First-principles data

| Compound | Space group | Case | Method | Remark | Result |
|---|---|---|---|---|---|
| C1 Si1 | P63mc | C self-interstitial at the C-core basal 30° Shockley partial, 4H polytype, Burgers vector 1/3⟨1-100⟩, line along ⟨11-20⟩, glide plane (0001), core structure: glide set, with its core atoms paired along the line, one defect per 12.3 Å of line | HSE06 on r²SCAN geometries | the same calculation in r2SCAN missed its lab check in Si; the core shifts or is rebuilt, so it depends on the defects' spacing | binding energy to the dislocation in charge state 0 (positive = attractive) 4.82 eV; binding energy to the dislocation in charge state +2 (positive = attractive) 4.10 eV; binding energy to the dislocation in charge state +1 (positive = attractive) 4.58 eV |
| α-quartz SiO2 | - | C(i) defect, charge 0, atom: Si with 3 O at 1.61 Å and 1 C at 1.87 Å, 1.9 Å from the defect | HSE06 ΔSCF on r²SCAN geometries | such values missed their lab check; the frozen core may make Si's shifts 10 to 20% too large | Si 2p core-level binding energy shift from the defect-free crystal -0.73 eV |
| Nb | - | Pt(Nb) defect | DFT (PBEsol) | this method missed its lab check | isotropic elastic dipole (positive for lattice expansion) -4.7 eV |
| transition state of the gas-phase reaction MoH2Cp2 + C6H5OH → MoH(OC6H5)Cp2 + H2 | - | singlet path; second reactant: a molecular model of a phenolic hydroxyl; surface modeled: an oxidised carbon mask, or a resist | ωB97X-D3(BJ) | - | length of the breaking Mo–H bond 2.35 Å; Mayer bond order for the Mo-H bond being cleaved 0.23; length of the breaking H–O bond 1.71 Å; Mayer bond order for the H-O bond being cleaved 0.06; r(Mo–O) for the bond being formed 2.76 Å; Mayer bond index for the forming Mo-O bond 0.22 |
| Ni1 Si1 | Pnma | interstitial W (W(i)) diffusion, axes b < a < c | DFT (r2SCAN) | not checked against measurements | energy barrier for migration parallel to [010] 3.10 eV; migration barrier within the (001) plane 3.19 eV; upper-bound activation energy for migration in three dimensions 3.51 eV; E_sol of W at the highest saddle point (μ_W = E_bulk) 5.77 eV; true interstitial energy above the ground-state configuration on a host lattice site 2.30 eV; activation energy for migration as a true interstitial, with no stop on a host atom's site 1.15 eV |
| F-covered W(110) (0.9 F atoms per nm² on the terrace) | - | etch step *W + *F → WF(g) (the W is an adatom, and takes F from the terrace), 1.13 nm² cell | RPBE//r²SCAN+rVV10 | not checked against measurements | reaction energy to the most stable adsorbed product state found -0.89 eV |
| K single atom on pristine 1T-phase SnS2 monolayer, free-standing | - | - | rev-vdW-DF2 on r²SCAN+rVV10 geometries | the same calculation in r2SCAN+rVV10 missed its lab check | E_bind at the most favourable binding site, free-atom reference, positive when bound 2.65 eV |
| amorphous ternary oxide containing indium and gallium in a mole ratio of 1 to 2 | - | Ga atom (neighbours O at 1.86, 1.89, 2.00, 2.03, 2.08 and 2.24 Å; nearest metal Ga at 2.77 Å; 4.28 Å from the defect) at interstitial H (charge 0; as H on metal; nearest metals Ga at 2.0 Å, Ga at 2.7 Å, Ga at 2.8 Å, Ga at 3.0 Å and Ga at 3.1 Å) | DFT (r2SCAN) | a learned potential made the glass; this method's Ga and In couplings were 30 to 70% too small in two measured radicals; the isotropic part lacks core polarization; this form is never the stable one in HSE06 | a_iso for ⁶⁹Ga 17.6 MHz; principal value of A(⁶⁹Ga) with the smallest magnitude 16.6 MHz; intermediate-magnitude principal value of the ⁶⁹Ga hyperfine tensor 16.7 MHz; largest-magnitude principal component of the gallium-69 hyperfine interaction 19.5 MHz |
| O(2×1)/Mo(110) with threefold-hollow adsorption at θ_O = 0.5 | - | C atom (bonded to 3 H and C) of intact adsorbed acetic acid, coverage 0.89 per nm² | r²SCAN+rVV10 | - | smallest bonded C–H distance 1.09 Å; maximum C–H bond length 1.10 Å; internuclear distance of the carbon-carbon bond 1.48 Å; height above the topmost non-hydrogen atom of the adsorbate-free surface 2.8 Å |
| In-Ga-Zn oxide (amorphous, 3:1:2 metal atomic ratio) | - | O atom (neighbours Ga at 1.87 Å (which has 4 O), Ga at 1.97 Å (5 O), Zn at 2.00 Å (4 O), In at 2.63 Å (6 O)), defect-free, quenched sample 4, 1 eV broadening, energy scale calibrated to ZnO's measured peak | LAK with a full core hole on r²SCAN geometries | not checked against measurements; a learned potential made the glass | oxygen K-edge photoabsorption cross section at peak 1 of 2 1.09 Mb; oxygen K-edge photoabsorption cross section at peak 2 of 2 0.91 Mb |
| pristine (100) surface of TiN | - | reaction Mo(MeCp)(CO)2(NO) → O* + C8H7MoNO2* (Mo(MeCp)(CO)2(NO) = dicarbonyl(methylcyclopentadienyl)(nitrosyl)molybdenum) at a full inhibitor layer of acetic acid (bound by AcOH → C2H3O2* + ½ H2; 5.6 per nm²), less one molecule per cell,, 1.78 nm² cell | r²SCAN+rVV10 | not checked against measurements; its electronic state is in doubt | activation energy Ea referenced to the adsorbed state 0.41 eV; reaction energy from the separated reactants to the adsorbed products -2.66 eV |
| Laves phase Mg2Cu3Si | - | r2SCAN structure | DFT (PBEsol) | - | ballistic conductance per unit area across the (0001) plane 0.658 ×10¹⁵ S/m²; ballistic conductance per unit area across the (10-10) plane 0.401 ×10¹⁵ S/m²; ballistic conductance per unit area across the (11-20) plane 0.418 ×10¹⁵ S/m²; ballistic conductance per unit area across the (10-11) plane 0.487 ×10¹⁵ S/m² |
| uncovered (0001) face of ruthenium | - | surface Ru atom (bonded to 9 Ru, and to Zn of the adsorbate; level with the adsorbate-free surface's top heavy atom; one of 3 alike) beside the adsorbed product of the step ZnEt2 → ZnEt* + Et*, coverage 0.99 per nm² | RPBE ΔSCF on r²SCAN+rVV10 geometries | its lab check passed, but had no case like this; the product may have lower forms | binding energy Eb of the ruthenium 3d5/2 level with respect to the Fermi energy after calibration to one experimental line 279.62 eV; ΔBE(Ru 3d5/2) vs. the substrate peak -0.38 eV |
| clean (0001) facet of Co | - | tetrakis(dimethylamido)titanium adsorbed, 0.84 nm² cell | optB88-vdW//r²SCAN+rVV10 | not checked against measurements; crowded by its periodic images | E_ads of the molecule (negative = bound) -1.93 eV |
| hydroxylated monoclinic HfO2(-111), with 2.3 terminal OH and 2.3 bridging OH per nm² | - | surface O atom (bonded to H and 2 Hf; donating an H bond to O; 0.6 Å below the surface's top heavy atom; one of 3 alike) | r²SCAN on r²SCAN+rVV10 geometries | - | Bader effective charge of oxygen in the ground state -1.37 e; QTAIM charge of O in the presence of the core hole, including the hole's charge -0.83 e |
| aqueous GeH2(SiH3)-OH + HF2⁻ reaction (Ge–O cleavage, SiGe cluster model) | - | 3 further explicit waters, etchant at 1 mol/L, associative path | ωB97M-V/SMD//B3LYP-D4 | this method missed its lab check | Gibbs free energy of the reactant complex relative to the separated reactants at 25 °C 20.8 kJ/mol; Gibbs free energy of the first intermediate (adduct) relative to the separated reactants at 25 °C 38.0 kJ/mol; Gibbs energy ΔG at 25 °C of transition state 2 (2 hydrogen transfers) referenced to infinitely separated reactants 50.3 kJ/mol; ΔG(IM2) relative to isolated reactants (adduct, T = 25 °C) 19.1 kJ/mol; free energy of the product complex with respect to the isolated reactants at 25 °C 4.6 kJ/mol |
| loss of one I atom from adsorbed SiBrI to the surface, forming SiBr* and I*, on Si-terminated Mo3Si(110) | - | - | optB88-vdW//rev-vdW-DF2 | the same calculation in rev-vdW-DF2 missed its lab check | transition-state energy relative to the adsorbed reactant 0.16 eV |
| dimer-reconstructed Si(100)-(2×1) surface with each dimer atom capped by one H | - | etch step (*Si)2(*SiH)SiH + Br2(g) → (*Si)2SiHBr + *SiHBr (Br2 breaking the Si-Si dimer bond), 1.18 nm² cell | HSE06-D3(BJ)//r²SCAN+rVV10 | not checked against measurements | reactant adsorption energy before reaction (negative means binding) -0.43 eV; energy of the product relative to the separated reactants -2.76 eV |
| gaseous MoEt⁻ | - | quintet, anion of: ethylmolybdenum | B2GP-PLYP-D3(BJ)//ωB97X-D3(BJ) | the singlet is spin-contaminated, so the true gap may differ much; spin-contaminated | quintet-to-singlet electronic energy change 0.46 eV |
| Ga1 In1 O4 Zn1 | P2/m | Va(In) defect, with its cations ordered, on the In site with 6 O neighbours at a mean 2.19 Å, net spin 1 μB at charge -2 and 0 μB at charge -3 | r²SCAN + one-dimensional multiphonon theory with HSE06 coupling | such values missed their lab check badly, and real capture can be far faster | direct nonradiative multiphonon electron capture cross section at room temperature, initial charge state -2 6.1e-21 cm² |
| C dangling bond (backed by three C) near the interface of SiO2 on diamond(111) | - | 0.8 Å into the diamond from interface 2, total charge 0, reaction: C• + H2 → C-H + H | LC-ωPBE | one path at one site in one model; not checked against measurements | Ea,fwd 0.15 eV; activation energy for the reverse reaction, Ea,r 0.46 eV; total-energy change from initial to final state -0.32 eV |
| Ruddlesden-Popper form of Ba2TiO4 | - | stress-free | HSE06 on r²SCAN+rVV10 geometries | not checked against measurements | energy relative to 1 perovskite BaTiO3 + 1 rock-salt BaO -360.5 meV per formula unit |
| precursor complex in the gas-phase ligand metathesis of SiCl(CH3)3 with BH3 giving SiH(CH3)3 and BH2Cl | - | singlet | PBE0-D3(BJ)//ωB97X-D3(BJ) | not checked against measurements | enthalpy relative to the separated reactants at 298 K -32.5 kJ/mol |
| first transition state in the aqueous cleavage of the Si-Si bond of Si(OH)3-SiH3 (a cluster model of silicon) by NH3 | - | 3 further explicit waters, etchant at 1 mol/L, associative path; at this point: Si-N forms | B3LYP-D4/C-PCM | - | interatomic distance r(Si-Si) for the bond to the departing group 2.335 Å; magnitude of the unstable-mode frequency 115 cm^-1; bond-forming Si–N distance 2.454 Å; forming bond–leaving group bond angle 79 ° |